{"formula": "B₂AsN", "sg": "P-4m2, tetragonal", "xc": "MACE-MPA-0+D3(BJ) (machine-learned potential)", "E_mix (ref. BN and BAs, both F-43m) [meV per atom]": 699.1}